Computed values

At the r2SCAN level, a neutral Si-site vacancy in Ho3Ge2Si3 in No. 190 (Si-rich chemical potentials) shows a defect formation energy of 0.54 eV. According to r2SCAN, Cu2BeSnTe4 in No. 82 (remark: no self-trapped carrier was found) has a STH binding energy of 0.00 eV. At the r2SCAN+rVV10 level, Ga7AlAs8 in No. 216 shows a ΔEf of -0.46 eV/atom. At the r2SCANh level, Sc7In24SbS48 in R3 shows an atomic volume of 22.0 A^3/atom. According to r2SCAN, the (110) surface of LaTaON2 in Fmmm has a specific surface energy of 1.36 J/m^2. According to r2SCAN, CaU2O6 in P-3m1 has a G of 64 GPa and a modulus of elasticity in tension of 168 GPa. At the r2SCAN level, the (001) surface plane of Zr7Pt10 in No. 64 shows a specific surface energy of 1.86 J/m^2. According to r2SCAN+rVV10, ThCr2Si2-type SrCo2P2 in I4/mmm has a calculated bandgap energy of 0.00 eV. According to PBEsol, the (611) surface plane of Sr4Bi3 in No. 220 has a specific surface energy of 0.55 J/m^2. At the r2SCAN+rVV10 level, wurtzite MgSe in No. 186 shows a crystallographic density Dx of 3.29 g cm⁻³, a decomposition energy (negative if stable) of 19 meV per atom and a cohesive energy (E_coh) of 3.71 eV/atom. Measurements on MgSe (phase not stated) find a cohesive energy of 662 kJ/mol (heats of formation). Measurements on MgSe (rock salt, Fm-3m) find a density of 4.21 g/cm³. According to r2SCAN, Mn5Co6Ga in No. 71 has an atomic volume of 11.4 A^3/atom. At the r2SCAN+rVV10 level, cubic SrZrO3 in Pm-3m shows a net magnetization of 0.00 μB per atom.